First-principles data

| compound | system | theory | remark | N 1s chemical shift from nitrogen bonded to 3 H in the free NH$_3$ molecule, vacuum-referenced by adding the adsorbate-free surface's work function [eV] | initial-state contribution to ΔCEBE(N 1s) w.r.t. N bonded to 3 H in an isolated NH$_3$ molecule, with the work function φ of the adsorbate-free slab added [eV] | relaxation contribution to the N 1s chemical shift relative to N bonded to 3 H in the free NH$_3$ molecule, after addition of the adsorbate-free substrate's work function [eV] |
|---|---|---|---|---|---|---|
| pristine NiSi(010) in the Pnma setting with b as the smallest lattice parameter | N atom (bonded to 2 H, and to Si of the surface) of intact adsorbed NH2, adsorption density 0.89 nm⁻² | r2SCAN ΔSCF on r2SCAN+rVV10 geometries | not checked against measurements; the thin slab distorts; the surface is metastable, as it has a lower form | -2.91 | 0.89 | -3.80 |